Computed values

Ru_Rh defect 4.0 Å below the Rh(110) surface
functional: r2SCAN+rVV10 on rescaled rev-vdW-DF2 geometries
remark: the same calculation in rev-vdW-DF2 missed its lab check on pure metals
substitution energy (Ru taken from solid Ru, Rh returned to solid Rh): 0.01 eV
segregation energy (from the like site 5.2 Å deep, negative if this site is favored): -0.03 eV